Computed values

amorphous HfO2 with 6.7 F per nm², reaction MoO2Cl2 → MoO2Cl* + Cl*, 1.19 nm² cell; HSE06-D3(BJ)//r2SCAN+rVV10 (remark: r2SCAN+rVV10 missed its lab check on barriers; one patch of a glass that a learned potential made; the slab has a lower form); transition-state energy (relative to the separated reactants) -0.14 eV